Relaxed structures from a DFT study of N on O's site near the interface of amorphous HfO2 on amorphous InGa3Zn2O8

They can include metastable forms and reference structures, such as a clean host or a free molecule. Learned potentials proposed many of the starting structures, and made any amorphous part.

A periodic cell (Ga60Hf80In20NO319Zn40, net moment 1 μB), relaxed in HSE06:
520
Lattice="11 11 0 -11 11 0 0 0 25.96" pbc="T T T"
O -4.743 8.425 0.006
O 6.287 8.387 0.017
Ga 0.847 4.83 0.165
Ga 0.865 15.878 0.172
O 0.614 1.329 0.398
O 0.64 12.347 0.386
Ga 1.799 9.343 0.567
Ga -9.2 9.378 0.564
O 4.511 5.753 0.729
O -6.705 10.992 0.659
O 4.295 10.984 0.667
O 4.488 16.758 0.724
O 0.498 8.065 0.844
O 0.53 19.067 0.803
O -0.736 5.827 0.928
O -7.567 8.469 0.912
O 3.443 8.462 0.909
O -0.738 16.864 0.937
Zn -6.239 12.889 1.003
Zn 4.755 12.896 0.987
In -1.268 2.437 1.098
In -1.247 13.441 1.105
O -3.278 9.961 1.3
O 7.687 9.984 1.306
O 1.817 5.5 1.644
O -3.828 5.857 1.684
Zn -3.707 11.846 1.69
Zn 7.273 11.865 1.716
O 1.816 16.519 1.668
O -3.824 16.855 1.728
Zn -3.927 7.973 1.764
Zn 7.069 7.967 1.8
In -1.211 9.806 1.828
In 9.754 9.827 1.846
O 1.039 10.366 1.945
O -10.002 10.366 1.951
Ga -6.508 9.773 2.085
Ga 4.498 9.778 2.108
Ga -9.619 12.289 2.148
Ga 1.396 12.288 2.143
O -4.773 13.597 2.141
O 6.213 13.628 2.13
Zn -5.271 15.555 2.147
Zn 5.689 15.593 2.057
O -7.869 13.022 2.178
O 3.149 13.023 2.185
Ga 0.51 6.758 2.258
O -1.989 7.773 2.339
Ga 0.489 17.779 2.255
O -1.98 18.809 2.346
O 0.563 3.021 2.393
In 3.466 6.764 2.435
O 0.592 14.023 2.397
O -2.105 3.737 2.543
Ga -2.119 5.627 2.518
O -1.639 11.855 2.471
O 9.313 11.873 2.486
O -2.103 14.72 2.546
Ga -2.111 16.601 2.548
In 3.444 17.774 2.457
Zn 2.591 3.841 2.681
Zn 2.612 14.844 2.685
O -5.793 8.075 2.851
O 5.216 8.081 2.867
O -5.239 11.037 2.969
O 5.761 11.063 3.015
O 1.72 7.839 3.137
O 1.69 18.858 3.14
O 4.197 4.909 3.35
O 4.223 15.912 3.354
O -0.424 5.796 3.538
O -7.686 10.169 3.451
O 3.33 10.163 3.476
O -0.411 16.782 3.538
Zn -3.417 13.822 3.633
Zn 7.532 13.908 3.609
Ga 1.501 9.647 3.73
Ga -9.516 9.66 3.728
Zn -6.965 11.999 3.697
Zn 4.021 12.009 3.717
Ga 0.121 4.064 3.882
Ga 0.166 15.065 3.893
O -0.709 9.633 3.972
O -0.731 20.653 3.991
O 1.169 11.747 4.081
O -9.855 11.756 4.084
O -2.835 6.048 4.284
O -2.814 17.065 4.296
O 1.858 4.284 4.541
In -1.956 7.95 4.484
Ga -4.255 10.653 4.45
Ga 6.722 10.654 4.505
In -0.916 11.788 4.512
In 10.062 11.789 4.519
In -1.975 18.971 4.5
O 1.902 15.265 4.555
Ga -5.551 7.887 4.692
Ga 5.429 7.864 4.727
O -3.903 8.888 4.659
O 7.073 8.887 4.689
O 3.485 6.911 4.867
O -2.994 11.992 4.899
O 3.449 17.889 4.859
O -0.789 2.959 5.037
O 8.016 11.939 4.993
O -0.751 13.959 5.03
O -4.452 14.626 4.989
Ga 3.418 5.065 5.127
O 6.589 14.567 5.096
Ga 3.461 16.05 5.144
O 3.676 12.944 5.303
O -7.343 12.963 5.254
Ga -3.805 5.2 5.546
O 1.6 9.291 5.581
Ga -3.771 16.188 5.559
O 1.592 20.301 5.577
O 5.92 6.444 5.742
O -5.115 6.454 5.712
O -5.143 11.24 5.938
O 5.875 11.215 6.04
In 1.884 12.241 6.033
In -9.112 12.269 6.019
Ga 2.755 8.023 6.12
Zn -5.947 13.935 6.099
Ga 2.75 19.028 6.093
Zn 5.064 13.89 6.182
O -6.446 8.703 6.285
O -1.278 7.888 6.438
O 4.562 8.68 6.351
O -1.294 18.913 6.458
O -0.211 0.317 6.574
O -0.19 11.323 6.563
Zn -0.003 9.319 6.685
Ga -3.558 12.139 6.747
Zn 0.004 20.314 6.687
Ga -0.594 3.384 6.808
O 4.02 4.539 6.784
Ga 7.454 12.08 6.815
Ga -0.586 14.412 6.805
O 4.078 15.54 6.821
Ga -6.283 10.389 7.058
Ga 4.736 10.348 7.154
O -2.984 16.117 7.238
O -0.4 16.183 7.189
O 1.014 2.638 7.319
O -0.493 5.131 7.284
O -3.073 5.19 7.259
O 1.03 13.652 7.32
Zn 5.65 7.2 7.447
Zn -5.342 7.28 7.399
O -7.997 11.009 7.371
O 3.03 11.001 7.396
O -1.944 13.296 7.483
O -4.724 13.357 7.478
O -1.929 2.298 7.613
Ga -1.897 6.614 7.609
O 6.319 13.314 7.598
Ga -1.85 17.564 7.584
O 2.038 7.402 7.686
O -2.697 10.736 7.7
O 2.046 18.451 7.691
O 8.299 10.732 7.856
Zn 0.904 5.884 8.248
O -3.602 7.656 8.23
Ga 9.923 11.607 8.229
Ga -1.139 11.677 8.188
Zn 0.979 16.879 8.2
O 7.422 7.566 8.252
O 0.416 9.767 8.645
O -5.258 10.334 8.555
In -3.326 3.639 8.684
Ga 4.206 4.659 8.691
O 5.774 10.274 8.655
Ga 4.22 15.713 8.744
O 0.378 20.822 8.685
Ga 7.455 9.327 8.843
Ga -3.554 9.448 8.816
In -3.301 14.568 8.755
O -6.453 6.717 8.876
O 4.52 6.654 8.911
Ga 2.188 10.322 8.892
Ga -8.823 10.387 8.9
Zn 1.712 2.714 9.037
Zn 1.797 13.629 9.001
Zn -5.523 12.524 9.086
O -7.295 13.897 9.112
O -0.817 6.889 9.197
Zn 5.421 12.661 9.219
O 3.778 13.925 9.154
O -0.802 17.893 9.205
Ga 2.825 7.376 9.432
O -5.026 15.613 9.372
Ga 2.853 18.43 9.422
O 6.003 15.694 9.534
O 2.32 5.468 9.586
O -7.59 9.216 9.599
O 3.434 9.159 9.579
O 2.403 16.487 9.561
O -3.743 12.815 9.767
Ga -0.299 8.667 9.977
O -9.078 11.825 9.968
O 1.943 11.761 9.96
O -1.069 11.992 10.022
O -1.609 14.937 10.017
Ga -0.256 19.677 10.043
O -2.061 9.33 10.082
O 9.885 11.947 10.07
In 6.312 6.529 10.216
In -4.666 6.691 10.176
O 8.938 9.183 10.176
O 7.126 13.157 10.154
O -2.149 4.198 10.432
O 6.456 8.734 10.492
O -4.572 8.876 10.48
Ga -1.319 16.681 10.532
O 1.322 7.832 10.589
Ga -6.138 9.913 10.635
Ga 4.886 9.876 10.59
O 1.343 18.806 10.609
Ga -1.454 5.89 10.685
O -6.171 11.723 10.687
O 4.773 11.701 10.711
O 1.069 3.2 10.78
O 1.301 14.131 10.795
Ga -2.719 12.088 10.997
Ga 8.296 12.065 11.013
Zn 0.464 11.36 11.085
In -7.631 13.052 11.122
Zn 0.507 0.507 11.193
O -2.853 6.895 11.181
In 3.276 13.005 11.228
N -3.013 16.799 11.314
Ga 1.826 4.869 11.395
Ga 1.93 15.864 11.352
Zn 7.331 14.598 11.625
O 3.493 4.041 11.712
O -0.049 5.377 11.729
Ga -3.042 8.888 11.651
Ga 7.878 9.066 11.697
O 0.065 16.274 11.668
O 0.035 9.567 11.83
O 3.567 15.028 11.753
O 0.118 20.624 11.847
O 5.08 6.579 11.899
O -5.894 6.681 11.868
In -0.6 14.075 11.881
In -0.638 3.168 12.141
O -3.247 10.787 12.204
O 7.607 10.818 12.2
O 4.642 9.393 12.345
O -6.477 9.431 12.369
O -2.634 13.266 12.439
Ga 1.13 8.068 12.474
O 8.445 13.16 12.525
Zn -3.216 15.235 12.549
Ga 4.781 16.067 12.547
Ga 1.155 19.034 12.495
Ga 4.752 4.97 12.589
O 2.076 6.368 12.818
O 0.005 12.241 12.774
O 2.116 17.293 12.811
O 0.125 1.319 12.933
O -8.081 12.073 12.883
O 2.869 11.951 12.958
Zn 5.716 7.981 13.133
O 7.684 7.972 13.081
O 6.283 15.156 13.052
Zn -5.317 8.103 13.155
O -4.948 14.867 13.227
O -3.409 8.325 13.338
O 1.261 3.801 13.376
Zn -0.67 10.413 13.432
O -0.375 18.388 13.381
O -0.398 7.478 13.464
Zn 10.416 10.458 13.455
O 1.098 14.608 13.45
Zn 3.541 10.209 13.591
Zn -7.582 10.292 13.566
O -1.533 15.333 13.68
Hf 0.201 16.464 13.823
O -1.301 4.258 13.851
Hf 0.244 5.591 13.904
O 2.135 8.676 14.002
O 2.153 19.616 14.028
Hf 1.801 2.092 14.135
Hf -3.584 11.852 14.055
Hf 7.427 11.909 14.134
Hf 1.542 12.82 14.149
O 4.225 5.3 14.376
O 4.274 16.223 14.38
Zn -2.052 7.599 14.491
Zn -2.012 18.54 14.477
Hf 3.183 6.984 14.678
O -2.101 10.716 14.715
O 8.887 10.723 14.681
Hf 3.155 17.898 14.686
O 5.754 13.083 14.782
O -6.055 7.857 14.944
O 4.952 7.99 14.913
O -5.281 12.841 14.916
O 0.493 10.771 15.024
Hf 5.712 15.059 15.113
O 0.347 21.521 15.13
O -4.786 10.463 15.231
Hf -5.715 14.797 15.216
O 6.128 10.66 15.267
O -2.488 13.161 15.289
O 1.606 16.685 15.312
O 1.66 5.779 15.372
O -7.903 10.8 15.412
O 8.566 13.164 15.363
O 3.289 10.614 15.492
O 3.034 13.457 15.511
O -7.798 13.888 15.455
O -1 16.916 15.57
O -3.699 5.094 15.69
O -0.904 5.969 15.675
O -3.946 15.912 15.657
O 0.705 1.939 15.826
Hf -1.87 4.149 15.84
Hf -2.093 15.15 15.77
O 0.474 13.071 15.859
O 7.963 7.995 16.034
Hf 1.583 9.475 16.141
Hf 10.009 11.808 16.099
Hf -1.087 11.851 16.113
Hf 4.578 12.004 16.123
O -2.931 7.911 16.156
Hf -9.412 9.414 16.155
Hf -6.225 11.561 16.285
Hf -4.783 8.714 16.369
Hf 6.142 8.884 16.409
O 2.755 7.745 16.585
O 2.716 18.649 16.578
O -0.022 19.057 16.732
O 0.026 8.137 16.764
O -0.007 4.027 16.996
O -0.099 15.086 17.003
Hf 0.602 17.13 17.022
Hf 0.68 6.216 17.096
O 5.393 14.962 17.099
Hf 1.934 2.995 17.181
Hf 1.814 13.968 17.164
O -5.709 14.979 17.22
O 5.478 7.186 17.535
O -6.205 9.75 17.479
O -0.987 10.396 17.525
O 10.022 10.356 17.511
O -5.47 7.171 17.612
O 5.919 12.191 17.629
O -4.915 12.167 17.712
O -2.6 15.289 17.712
Hf -1.902 19.461 17.71
O -2.526 4.229 17.764
Hf -1.871 8.497 17.812
O -7.435 12.753 17.816
Hf -4.256 16.558 17.83
O -1.37 1.79 17.893
Hf -4.128 5.559 17.885
O 7.438 9.644 17.92
O 4.903 9.707 17.909
O -8.858 10.075 17.901
O 2.104 10.17 17.864
O -1.496 12.852 17.882
O 3.468 12.87 17.908
O 2.181 4.841 18.016
O -3.609 9.581 18.015
O 2.122 15.836 17.971
Hf -7.316 8.064 18.414
Hf 3.696 8.053 18.439
O 1.009 12.778 18.615
O -2.797 17.828 18.634
O 1.172 1.848 18.651
O -2.743 6.801 18.711
Hf 5.257 13.801 18.837
Hf -0.871 3.593 18.906
O -0.229 5.709 18.906
Hf -5.705 13.772 18.877
Hf -0.956 14.662 18.872
O -0.259 16.777 18.889
O 1.674 7.492 18.988
O 1.692 18.552 19.03
Hf 6.377 10.909 19.218
Hf -0.839 11.482 19.242
Hf -4.429 10.995 19.339
Hf 10.048 11.355 19.277
Hf -8.293 11.489 19.307
Hf 2.659 11.487 19.342
O -4.886 15.699 19.521
O 6.147 15.672 19.509
O -0.904 19.437 19.535
O -0.847 8.375 19.582
O 3.838 17.378 19.616
O 3.859 6.419 19.672
O 6.899 13.052 19.808
Hf 1.799 5.607 19.933
O -4.022 13.077 19.876
Hf 1.773 16.641 19.893
O -7.511 9.411 20.009
O -6.315 11.923 19.987
O 4.604 11.922 20.002
O 3.25 9.4 20.082
O 8.324 10.785 20.116
O 0.8 10.747 20.183
O -10.204 10.756 20.155
O -2.521 10.805 20.152
O -2.148 15.534 20.243
O -2.084 4.462 20.299
O 0.722 14.928 20.307
O -1.07 2.024 20.446
O 0.762 3.891 20.36
Hf -1.573 17.502 20.42
Hf -1.518 6.452 20.465
Hf 0.972 8.745 20.533
O -1.126 13.11 20.467
O -6.834 14.413 20.456
O 4.174 14.436 20.451
Hf 0.894 19.751 20.51
O 6.112 9.741 20.944
O -4.766 9.779 20.975
O 2.336 12.621 21.145
Hf 4.741 5.305 21.209
O -8.586 12.523 21.156
Hf 4.711 16.323 21.199
O 0.425 6.751 21.278
O -2.899 7.668 21.343
Hf -3.372 14.304 21.322
Hf 7.539 14.295 21.256
O 0.377 17.796 21.265
O -2.965 18.687 21.317
Hf 0.616 2.239 21.503
Hf 0.55 13.352 21.55
O 2.644 16.622 21.727
O 2.675 5.586 21.757
Hf -6.569 9.066 21.847
Hf -2.808 9.608 21.838
Hf 8.063 9.626 21.812
Hf 4.35 9.036 21.878
O -0.773 20.491 21.912
O -4.392 4.924 22.019
O -5.702 7.193 21.981
O 5.281 7.178 22.021
O -0.657 9.443 21.971
Hf -6.771 13.004 22.041
Hf 4.177 13.008 22.021
O -4.376 15.911 22.038
O 2.295 19.462 22.07
O 2.289 8.414 22.151
O -1.876 5.705 22.513
O -6.712 10.966 22.538
O 4.192 10.958 22.531
O -4.76 13.164 22.53
O 6.185 13.161 22.507
O -1.887 16.707 22.45
O -2.343 2.793 22.885
O -6.761 14.966 22.925
O 4.199 14.983 22.905
Hf -3.764 6.691 22.96
O -2.292 13.841 22.963
Hf -3.769 17.679 22.954
O 0.49 3.412 23.118
Hf 1.634 6.742 23.09
O 0.465 14.513 23.148
Hf 1.642 17.806 23.056
O 0.434 0.908 23.23
O 0.435 11.96 23.245
O -3.821 8.737 23.464
O 7.186 8.706 23.498
O -2.268 10.73 23.507
O 8.642 10.76 23.49
Hf -0.379 21.159 23.727
Hf -1.316 4.296 23.809
Hf -0.267 10.148 23.778
Hf -1.359 15.421 23.897
O 0.326 19.234 23.943
O 0.371 8.186 23.998
O -6.743 8.917 24.004
O 4.269 8.926 24.023
O -7.822 12.696 24.02
O 3.158 12.714 24.041
O 3.101 6.354 24.42
Hf -3.896 13.223 24.431
Hf 7.085 13.221 24.392
O 3.096 17.377 24.39
O 0.292 5.761 24.49
O -5.222 5.984 24.469
O 5.793 5.974 24.477
O 0.317 16.822 24.501
Hf -7.053 10.849 24.566
Hf 3.914 10.861 24.568
Hf 1.279 2.139 24.676
O -4.894 11.316 24.707
O 6.06 11.322 24.684
Hf 1.258 13.208 24.677
O -2.506 17.562 24.719
Hf 4.135 4.486 24.808
O -2.578 6.721 24.758
Hf 4.133 15.505 24.787
O -2.966 3.963 24.99
O -9.055 10.327 24.981
O 1.906 10.281 24.964
Hf -3.475 9.948 25.136
O -2.982 14.952 25.07
Hf 7.478 9.962 25.152
Hf -0.808 7.342 25.392
Hf -6.379 7.47 25.365
Hf 4.633 7.458 25.364
O -5.588 14.009 25.417
O 5.415 14.027 25.401
Hf -0.805 18.378 25.387
O -0.336 3.469 25.512
O 2.318 3.803 25.463
O -1.36 9.42 25.516
O -0.329 14.52 25.543
O 2.327 14.845 25.474
O -1.415 20.417 25.5
Zn -3.766 5.507 25.78
Zn -3.799 16.507 25.824
O -2.766 12.315 25.892
O 8.193 12.327 25.885
